DFT results

* TaP$_2$VO$_{10}$ (Amm2): CHGNet 0.3.0 (machine-learned potential) (remark: without LO-TO splitting) maximum zone-center phonon frequency (no LO-TO splitting) 1212 cm-1
* Pt$_3$NiGeSi$_3$ (Pm): PET-OMat-S (machine-learned potential) (remark: without LO-TO splitting) maximum zone-center phonon frequency (no LO-TO splitting) 381 cm-1
* Zn$_2$SSe (P3m1), (0001)-plane biaxial strain: +1.2%: PBEsol (remark: without LO-TO splitting) maximum zone-center phonon frequency (no LO-TO splitting) 328 cm-1
* TiRu$_2$Ag (Fm$\bar{3}$m): SevenNet-l3i5 (machine-learned potential) (remark: without LO-TO splitting) maximum zone-center phonon frequency (no LO-TO splitting) 222 cm-1
* tetragonal tungsten trioxide (P4/ncc), under 8 GPa pressure: PBEsol (remark: without LO-TO splitting) maximum zone-center phonon frequency (no LO-TO splitting) 1089 cm-1
* Nb$_4$ZnPbC$_2$ (P$\bar{6}$m2): MACE-MPA-0 (machine-learned potential) (remark: without LO-TO splitting) maximum zone-center phonon frequency (no LO-TO splitting) 481 cm-1
* In$_2$AlSb$_3$ (Imm2), lattice parameters set to Ga$_2$AlSb$_3$ values: r2SCAN (remark: without LO-TO splitting) maximum zone-center phonon frequency (no LO-TO splitting) 356 cm-1
* CoPbH3 (Cmcm): rVV10 (remark: without LO-TO splitting) maximum zone-center phonon frequency (no LO-TO splitting) 2397 cm-1